First-principles data

formula & symmetry & system & theory & isotropic part of the surface stress tensor (positive for tension) [N/m] \\
\hline
Ca2ScHfBi4 & P2/m & (001) surface, ending in half a plane of Ca over 2 Bi & r²SCAN+rVV10 & 0.2 \\
Zr$_4$NbTe$_4$ (310) & I4/m, tetragonal & Te termination above Zr, Te and Zr & DFT-r2SCAN & -0.3 \\
Ag$_3$CuO$_2$ (11-20) & R-3m, rhombohedral & half a plane of Ag termination above AgCuO$_2$ & DFT-r2SCAN & -0.3 \\
LaYNi$_2$P$_2$ (01-12) & P-3m1, trigonal & Ni termination above P & DFT-r2SCAN & 0.9 \\
ZrTaC2 & R-3m & (10-14) surface, ending in ZrTaC2 over ZrTaC2 & DFT-r2SCAN & 3.6 \\
DyAuAl (001) & Pnma, orthorhombic & Dy termination above Au & DFT-r2SCAN & 2.3 \\
C$_7$H$_{12}$Li$_2$O$_{11}$S (001) & P-1, triclinic & 2 H termination above half a plane of H and 2 O & r²SCAN+rVV10 & 0.3 \\
CuIn2PS2 & I-4m2 & (001) surface, ending in half a plane of Cu over S & DFT-r2SCAN & -0.2 \\
TiGe (210) & Pnma, orthorhombic & Ge termination above Ti & DFT-r2SCAN & 2.6 \\
Hf$_3$MoC$_4$ (01-12) & R-3m, rhombohedral & half a plane of C termination above half a plane of Hf, half a plane of C and HfMo & DFT-r2SCAN & 0.6 \\
LaRhSi$_2$ (001) & Cmcm, orthorhombic & LaRhSi$_2$ termination above LaRhSi$_2$ & DFT-r2SCAN & 2.0 \\
Ca4GeSi & R-3m & (01-12) surface, ending in 2 Ca over GeSi & DFT-r2SCAN & 1.2 \\